Calculated properties

Task: estimate the MACE-MPA-0+D3(BJ) (machine-learned potential) result for the (010) face of BaCuBiSe3 in P21/m (10.4-Å-thick slab).
Answer: surface energy per unit area 0.67 J/m^2

Task: estimate the DFT-LDA result for a Br dopant on a S site (Br(S)) (next to 3 Mo) in WMo3S4Te4 in P-6m2 (substitution level 1/16) (remark: doubtful: it includes the strain energy of another functional's geometry).
Answer: substitution energy 1.02 eV

Q: What does PET-OMat-S (machine-learned potential) give for the (110) surface of TiTaMo2 in P4mm (8.9 Å film)?
A: The surface energy per unit area is 2.31 J/m^2.

Q: What does mTASK give for an Al dopant on a Ge site (Al(Ge)) in Ge2SiN4 in I-42d (dopant: Al, 12.5%)?
A: The net magnetic moment of the simulation cell (spin only) is 1 μB and the max. atomic spin moment ms is 0.085 μB.

Q: What does DFT-LDA give for the (11-20) face of CaMgAu2 in R-3m (4.7-Å-thick slab)?
A: The vacuum work function is 3.27 eV.

Q: What does SOGGA11 give for a Pb dopant on a Bi site (Pb(Bi)) (next to 4 Au and 6 Sb) in In3Au4Sb3Bi2 in Cm (substitution level 1/6)?
A: The average DOS within approximately ±0.4 eV of the Fermi level is 0.363 states/eV per atom.

Task: estimate the GGA-PBEsol result for a Bi dopant on a Te site (Bi(Te)) (next to 2 Hf and 1 Zr) in a sheet of HfZrS2Te2 (dopant: Bi, 25%).
Answer: vacuum work function 4.97 eV

Q: What does PET-MAD-S 1.6 (machine-learned potential) give for a neutral vacancy on the Ti sublattice (V(Ti)) (site 3 of 4) in Ti8Ru3Pd in P4/mmm (48-atom supercell, elemental reference states)?
A: The defect formation enthalpy ΔHf is 3.39 eV.